clean (100) surface of NiO, ligand transfer O* + SF4 → O-SF3* + F*, which hands F to a top Ni atom (originally bonded to 5 O), simulation cell with a 1.38 nm² cross-section parallel to the surface by r²SCAN+rVV10 => qTS(Ni) of the reacting atom (Bader) 1.31 e, qTS(O) of the reacting atom (Bader) -1.25 e, qTS(S) of the reacting atom (Bader) 2.33 e, qTS(F) of the reacting atom (Bader) -0.72 e